tetragonal Ta2Ge [I4/mmm, No. 139] by PET-OMat-S (machine-learned potential) → C44 85.83 GPa, Poisson's ratio (Voigt–Reuss–Hill average) 0.292, polycrystalline longitudinal sound velocity 4.649 km s⁻¹, polycrystalline transverse sound velocity 2.520 km s⁻¹, elastic Debye temperature θD 323.6 K
triclinic GaSeTe [P1, No. 1] by GGA-PBEsol → formation enthalpy -0.26 eV atom⁻¹